Simulation summary

a single Pt adatom at an A step (with a square microfacet) of Ni(111) by transition-state theory on r2SCAN+rVV10 with RPBE's prefactor (remark: this method missed its lab check on barriers) -> periphery-diffusion hopping rate per path along the foot of the step at 25 °C 62 s⁻¹, periphery-diffusion hopping rate per path along the foot of the step at 100 °C 8400 s⁻¹, periphery-diffusion hopping rate per path along the foot of the step at 250 °C 2.3e+06 s⁻¹, periphery-diffusion hopping rate per path along the foot of the step at 400 °C 5.1e+07 s⁻¹
cubic BAs (F-43m), Ru migration by the interstitial mechanism, path: the lowest for long-range travel, charge 0 by GGA-PBEsol (remark: not checked against measurements) -> E_mig 2.05 eV, activation volume for migration (positive when the barrier increases with pressure) 5.1 Å3, strain derivative of the migration barrier for biaxial strain in the (001) plane (tensile positive), minimum over orientations -72 meV/%, rate of change of the diffusion barrier with equibiaxial tensile strain in the (001) plane, highest value over orientations -54 meV/%, lowest (signed) strain coefficient of the migration energy among orientations, under uniaxial tension along [110] -97 meV/%, largest (most positive) strain coefficient of the migration energy among orientations, under uniaxial tension along [110] 26 meV/%